Task: estimate the RPBE + transition-state theory with a kT/h prefactor result for an interfacial Si dangling bond (O₂Si back-bonds) at the Si(001)/SiO2 interface, structural model 2 (0.9 Å into the amorphous SiO2 from interface 1, total charge 0, reaction: Si• + HCl → Si-Cl + H) (remark: one path at one site in one model; a route with other bond changes is lower; not checked against measurements).
Answer: decadic logarithm of the forward rate constant in 1/s, corrected for zero-point energy, at 125 °C 6.6, decadic logarithm of the forward rate constant in 1/s, corrected for zero-point energy, at 400 °C 9.4, log10(k_reverse [s⁻¹]) at 125 °C, incl. ZPE 8.9 and log10(k_reverse [s⁻¹]) at 400 °C, incl. ZPE 10.8

Q: What does HSE06 + transition-state theory with a kT/h prefactor give for oxygen vacancy (V_O) close to the interface between amorphous SiO2 and amorphous InGaZnO4 (1.3 Å into the amorphous InGaZnO4 from interface 1, total charge +1, reaction: H in the O vacancy → the vacancy + H on a nearby anion) (remark: one path at one site in one model; not checked against measurements)?
A: The decadic logarithm of the forward rate constant in 1/s, corrected for zero-point energy, at 125 °C is -5.4 and the decadic logarithm of the forward rate constant in 1/s, corrected for zero-point energy, at 400 °C is 2.3.

Task: estimate the HSE06 + transition-state theory with a kT/h prefactor result for a near-interface dangling-bond defect on a Si atom bonded to three O atoms, in SiO2 on the polar (0001)/(000-1) surfaces of 4H-SiC (4.6 Å into the amorphous SiO2 from interface 1, the Si face, (0001), of 4H-SiC against SiO2, total charge 0, reaction: Si-H + HCl → Si-Cl + H2) (remark: one path at one site in one model; an end point may not be fully relaxed; not checked against measurements).
Answer: decadic logarithm of the forward rate constant in 1/s, corrected for zero-point energy, at 125 °C -6.6 and decadic logarithm of the forward rate constant in 1/s, corrected for zero-point energy, at 400 °C 1.6

Task: estimate the HISS + transition-state theory with a kT/h prefactor result for an O vacancy near the interface of HfO2/SiO2 on Si(001) (1.1 Å into the amorphous SiO2 from interface 1, the upper (001) face of Si against SiO2, total charge 0, reaction: Si-Si + HF → Si-F + H-Si) (remark: one path at one site in one model; may include a change elsewhere in the stack; not checked against measurements).
Answer: decadic logarithm of the forward rate constant in 1/s, corrected for zero-point energy, at 125 °C 2.8, decadic logarithm of the forward rate constant in 1/s, corrected for zero-point energy, at 400 °C 7.2, log10(k_reverse [s⁻¹]) at 125 °C, incl. ZPE -36.9 and log10(k_reverse [s⁻¹]) at 400 °C, incl. ZPE -16.3

Task: estimate the r2SCAN+rVV10 + transition-state theory with a kT/h prefactor result for a Si dangling bond (back-bonded to two Ge and one Si) near the HfO2/SiO2/Si0.75Ge0.25(001) interface with Si0.75Ge0.25 strained to Si (0.6 Å into the Si0.75Ge0.25 from interface 4, the lower (001) face of Si0.75Ge0.25 against SiO2, total charge 0, reaction: Si-H + HF → Si-F + H2) (remark: one path at one site in one model; not checked against measurements).
Answer: decadic logarithm of the forward rate constant in 1/s, corrected for zero-point energy, at 125 °C -6.4 and decadic logarithm of the forward rate constant in 1/s, corrected for zero-point energy, at 400 °C 1.7